Simulation summary

We ran r²SCAN on triclinic Nb4Na3O12 (space group #1) and found that its shear modulus is 54 GPa and its Young's modulus is 138 GPa.
When orthorhombic scandium tungstate is calculated with r2SCANh, the magnetic moment is 0.00 μB per atom.
We ran strained cells' levels (r2SCAN, without spin-orbit coupling) on B1 calcium polonide and found that its holes' deformation potential is 0.6 eV.
We ran Boltzmann equation in r2SCAN on LuTaO4 (space group P2/c) and found that its share of the lattice thermal conductivity that is tunnelling between modes at 300 K by the Boltzmann equation in r2SCAN is 7.14 %, its ratio of the best direction's lattice thermal conductivity to the worst's at 300 K by the Boltzmann equation in r2SCAN is 2.03, its lattice thermal conductivity in its worst direction at 300 K by the Boltzmann equation in r2SCAN is 2.97 W/(m K), its mean width of the phonons, as a share of their frequency, at 300 K by the Boltzmann equation in r2SCAN is 2.28 % and its mean lattice thermal conductivity in r2SCAN at 300 K is 4.77 W/(m K).
When the (102) surface of CsAsTe2 (space group P21/c) is calculated with r2SCAN+rVV10 (remark: perhaps lowered by a distortion), the surface energy is 0.23 J/m².
We ran r2SCAN+U, with HSE06's ε∞ on monoclinic ScFeLi2Si4O12 (space group #5) and found that its static dielectric constant is 8.8.
When monoclinic AsSe2 (space group #5) is calculated with r²SCAN, the magnetic moment is 0.00 μB per atom.
When LaIrPdGe2 (space group P4/nmm) is calculated with isotropic Eliashberg theory in r2SCAN, the superconducting temperature by isotropic Eliashberg theory is 2.6 K.